Calculated properties

| crystal | symmetry | case | method | remark | result |
|---|---|---|---|---|---|
| CoNi3GeSi3 | Pm, #6 | - | GGA-PBEsol | - | min. Ge–1NN distance 2.312 Å; distance from germanium to the furthest atom in its first coordination sphere 2.660 Å |
| MoAg | R-3m, #166 | - | GGA-PBEsol | - | atomic volume 15.8 A^3/atom |
| SrCaTi2O6 | I-42m | -1.5% biaxial strain in the (001) plane | GGA-PBE | - | elastic strain energy 5.583 meV/atom; mean in-plane stress σ∥ (positive = tensile) -4.709 GPa |
| hcp Fe | P63/mmc | +3% uniaxial strain along [11-20] | GGA-PBE | doubtful; without LO-TO splitting | top zone-centre optical mode 323 cm⁻¹ |